wurtzite GaN [P6₃mc], substitutional In on the Ga site paired with substitutional Si on the Ga site, charge +1, C1 symmetry, local vibrational mode: the 4th highest of 7, mainly a stretch of N-Si
functional: r2SCAN meta-GGA
remark: may lie within the host's longitudinal optical band
modal KE fraction (N neighbour, 1.79 Å from defect Si): 0.54
fraction of the mode's kinetic energy localized on the defect's Si atom: 0.16